Computed values

Al$_{3}$CdBi (P2$_{1}$/m); PBEsol; V/N: 21 Å^3/atom